First-principles data

Formula  Space group  System  Functional  Remark  Result
tetragonal BiOCl  P4/nmm  sheet, 1 layer  DFT (LDA)  -  VBM depth below vacuum 7.67 eV
PtCuAl  -  (110) thin film, about 8 Å thick  DFT-HSE06  -  density of states within about 0.2 eV of the Fermi energy 0.267 states/eV per atom
Co$_{4}$Ni(100) surface  C2/m, no. 12  3.5 Å film  vdW-DF2  -  density of states within about 0.2 eV of the Fermi energy 1.307 states/eV per atom; degree of spin polarisation around E$_{F}$ -77.18 %; largest on-site spin moment 1.820 μB
Ga$_{2}$S$_{2}$Te  I4$_{1}$md, no. 109  Na replacing Ga, 1 in 16  DFT (LDA)  doubtful: it includes the strain energy of another functional's geometry  substitution energy E$_{sub}$ 1.12 eV
CsKSiH6  F-43m  (110) surface, 5.7 Å film  MS-B86bl  doubtful: it includes the strain energy of another functional's geometry  surface formation energy 0.08 J/m2
LiNaPb2Br6  R3  -  DFT-PBEsol  -  E$_{f}$ -1.29 eV per atom
KO$_{3}$I(010) surface  P2$_{1}$/m, no. 11  9.6 Å film  DFT-PBEsol  -  conduction band minimum below the vacuum level 3.05 eV
spinel germanium nitride  -  W replacing Ge (6-fold site), 1 in 24  DFT-PBEsol  -  theoretical width of the largest electronic gap close to E$_{F}$ 1.640 eV; theoretical E$_{LUMO}$ − E$_{HOMO}$ 0.000 eV